compound & case & functional & remark & E$_{form}$,min + E$_{mig}$ (long-range), charge +2 [eV] \\
\hline
missing oxygen atom in an amorphous InGaZnO$_4$ network quenched at 3 K/ps & E$_F$ at CBM, ½O$_2$ as reference state, 168-atom structure no. 7 & r2SCAN meta-GGA & a learned potential made the glass; not checked against measurements; the highest saddle's energy is only estimated & 3.77 \\